Relaxed structures from a DFT study of Be on B's site in Al7BN8 (Cm)

They can include metastable forms and reference structures, such as a clean host or a free molecule. Learned potentials proposed many of the starting structures, and made any amorphous part.

A periodic cell (Al42B5BeN48, charge +1, net moment 2 μB), relaxed in HSE06 with forces of up to 0.15 eV/Å left:
96
Lattice="9.7657 0 0.0055 4.8829 -9.1373 0.0027 -0.0177 0 -10.5579" pbc="T T T"
Al -0.008 -0.004 -10.551
N 8.009 -9.132 -10.518
Al 9.895 -9.132 -10.533
Al 5.006 -6.078 -10.537
N 12.903 -6.084 -10.537
Al 4.865 -3.043 -10.549
N 8.011 -3.036 -10.536
Al 9.888 -3.045 -10.527
Al 7.354 -7.592 -9.751
N 10.42 -7.582 -9.672
Al 12.289 -7.581 -9.658
N 5.487 -7.633 -9.634
Al 2.488 -4.609 -9.642
N 10.367 -4.595 -9.627
N 5.491 -4.538 -9.63
Al 7.373 -4.517 -9.647
Al 2.488 -1.507 -9.64
N 5.49 -1.542 -9.644
Al 7.366 -1.55 -9.649
N 10.366 -1.5 -9.627
N 8.102 -7.269 -8.058
Al 9.966 -7.564 -7.885
Al 4.95 -4.577 -7.855
Al 9.835 -4.544 -7.851
Al 4.951 -1.524 -7.865
Al 9.799 -1.546 -7.855
Al 4.939 -7.612 -7.848
N 12.779 -7.482 -7.793
N 3.036 -4.74 -7.792
N 7.912 -4.355 -7.795
N 7.878 -1.65 -7.793
N 3.063 -1.547 -7.845
N 10.383 -9.118 -6.999
Al 12.253 -9.131 -6.969
N 5.539 -6.093 -6.993
N 10.621 -6.055 -6.995
B 12.236 -6.077 -6.992
Al 7.365 -5.948 -6.964
Al 2.501 -3.11 -6.984
N 5.701 -3.044 -7.009
B 7.337 -3.012 -7.009
N 10.416 -3.047 -6.982
N 0.693 -0.019 -7.005
Be 2.341 -0.379 -6.796
N 12.744 -6.094 -5.394
N 7.851 -3.039 -5.405
Al 4.88 -6.093 -5.273
N 8.011 -6.093 -5.256
Al 9.897 -6.089 -5.254
Al 5.008 -3.046 -5.257
Al 9.763 -3.041 -5.27
Al 4.871 -0.001 -5.261
Al 4.975 -9.135 -5.238
N 3.121 -3.054 -5.245
N 2.988 -0.035 -5.246
N 7.98 0.001 -5.237
N 10.371 -7.633 -4.35
Al 12.253 -7.641 -4.353
N 5.493 -4.594 -4.356
Al 7.38 -4.593 -4.36
Al 2.498 -4.544 -4.355
N 10.375 -4.541 -4.354
Al 7.374 -1.49 -4.353
N 5.484 -7.589 -4.349
Al 7.374 -7.586 -4.345
Al 2.494 -1.583 -4.298
N 10.364 -1.55 -4.337
N 5.492 -1.508 -4.349
Al 4.963 -7.622 -2.57
Al 9.841 -7.596 -2.573
Al 4.962 -4.556 -2.576
Al 9.848 -4.571 -2.575
Al 4.969 -1.535 -2.568
Al 9.838 -1.513 -2.56
N 12.8 -7.749 -2.506
N 7.914 -7.467 -2.502
N 7.92 -4.689 -2.526
N 3.038 -4.441 -2.515
N 3.038 -1.679 -2.475
N 7.914 -1.386 -2.509
N 10.596 -9.133 -1.738
B 12.232 -9.131 -1.714
N 5.716 -6.086 -1.738
B 7.352 -6.074 -1.731
N 10.433 -6.084 -1.719
Al 12.275 -6.087 -1.695
B 2.469 -3.047 -1.696
N 5.548 -3.049 -1.709
Al 7.392 -3.04 -1.696
N 10.597 -3.046 -1.725
N 0.669 0 -1.713
Al 2.514 0 -1.695
N 7.873 -6.051 -0.172
N 2.978 -3.058 -0.128
N 7.877 -0.002 -0.131
Al 9.777 -6.086 -0.002

A periodic cell (Al42B5BeN48, charge +1, net moment 2 μB), relaxed in DD-RSH-CAM with forces of up to 0.27 eV/Å left:
96
Lattice="9.7657 0 0.0055 4.8829 -9.1373 0.0027 -0.0177 0 -10.5579" pbc="T T T"
Al -0.006 0 -10.557
N 8.009 -9.133 -10.516
Al 9.894 -9.13 -10.538
Al 5.003 -6.079 -10.541
N 12.902 -6.082 -10.537
N 8.012 -3.037 -10.538
Al 9.888 -3.046 -10.531
Al 7.354 -7.59 -9.759
N 10.42 -7.582 -9.674
Al 12.285 -7.579 -9.665
Al 7.368 -4.517 -9.658
Al 7.365 -1.55 -9.661
N 5.489 -7.63 -9.634
Al 2.485 -4.609 -9.649
N 10.363 -4.594 -9.624
N 5.488 -4.538 -9.632
Al 2.488 -1.512 -9.649
N 5.487 -1.54 -9.643
N 10.365 -1.499 -9.628
N 8.108 -7.254 -8.067
Al 4.942 -7.611 -7.85
Al 9.972 -7.561 -7.891
Al 4.956 -4.581 -7.86
Al 4.955 -1.52 -7.868
Al 9.807 -1.539 -7.861
N 12.781 -7.485 -7.797
N 3.034 -4.738 -7.791
Al 9.839 -4.543 -7.85
N 7.906 -4.355 -7.797
N 3.054 -1.556 -7.845
N 7.87 -1.645 -7.795
N 10.381 -9.119 -7.001
Al 12.254 -9.123 -6.963
N 5.538 -6.093 -6.991
N 10.62 -6.056 -6.993
B 12.234 -6.071 -6.985
Al 7.364 -5.947 -6.963
Al 2.501 -3.115 -6.98
N 5.7 -3.043 -7.004
B 7.347 -3.01 -7.013
N 10.408 -3.049 -6.979
N 0.688 -0.021 -6.999
Be 2.34 -0.389 -6.78
N 12.746 -6.092 -5.392
N 7.847 -3.038 -5.408
Al 4.88 -6.093 -5.27
N 8.006 -6.094 -5.257
Al 9.892 -6.092 -5.251
Al 9.773 -3.044 -5.264
Al 4.873 -0.001 -5.258
Al 4.97 -9.132 -5.23
N 12.861 -9.134 -5.233
N 3.118 -3.055 -5.246
Al 5.006 -3.047 -5.249
N 2.99 -0.04 -5.24
N 10.371 -7.633 -4.351
N 5.498 -4.591 -4.358
Al 7.382 -4.601 -4.351
Al 2.497 -4.544 -4.35
N 10.375 -4.545 -4.353
N 5.497 -1.51 -4.351
N 5.487 -7.588 -4.349
Al 7.372 -7.587 -4.34
Al 12.249 -7.639 -4.348
Al 2.495 -1.587 -4.289
N 10.364 -1.55 -4.34
Al 7.377 -1.482 -4.343
Al 4.959 -7.626 -2.568
Al 9.839 -7.594 -2.572
Al 4.962 -4.556 -2.574
Al 9.846 -4.575 -2.572
Al 4.967 -1.539 -2.564
Al 9.838 -1.51 -2.558
N 12.803 -7.746 -2.508
N 7.918 -7.471 -2.502
N 7.924 -4.687 -2.526
N 3.044 -4.445 -2.516
N 3.043 -1.677 -2.475
N 7.919 -1.387 -2.509
N 10.595 -9.133 -1.739
B 12.229 -9.132 -1.716
N 5.713 -6.087 -1.739
B 7.349 -6.076 -1.73
N 10.435 -6.084 -1.718
Al 12.272 -6.091 -1.697
B 2.464 -3.048 -1.701
N 5.552 -3.049 -1.709
Al 7.39 -3.042 -1.699
N 10.593 -3.045 -1.726
N 0.673 0.001 -1.712
Al 2.512 -0.002 -1.694
N 7.876 -6.051 -0.171
N 2.982 -3.059 -0.128
N 7.882 -0.002 -0.125
Al 9.778 -6.086 -0.007
Al 4.883 -3.042 0.003
